Task: estimate the optB88-vdW result for AlInMgSe3S (space group P1) (remark: doubtful: it includes the strain energy of another functional's geometry).
Answer: energy of mixing from MgInAlSe4 and MgInAlS4 in the I-4 structure 2.738 meV/atom